First-principles data

Q: What does r2SCAN give for the (Ca_Hf + Cu_i) complex in m-HfO2 (q = -3) (remark: such values missed their lab check, which had only other elements)?
A: The initial-state chemical shift of the hafnium 4f binding energy for one atom 3.1 Å from the centre of the defect, referenced to the perfect lattice is -1.09 eV, the initial-state chemical shift of the hafnium 4f binding energy for one atom 3.3 Å from the centre of the defect, referenced to the perfect lattice is -0.57 eV, the initial-state chemical shift of the hafnium 4f binding energy for one atom 3.5 Å from the centre of the defect, referenced to the perfect lattice is -0.99 eV and the initial-state chemical shift of the hafnium 4f binding energy for one atom 4.0 Å from the centre of the defect, referenced to the perfect lattice is -0.78 eV.